Computed values

According to EV93, LiAlSnSe4 (I-4) (remark: doubtful) has an average electron effective mass of 0.86 m_0.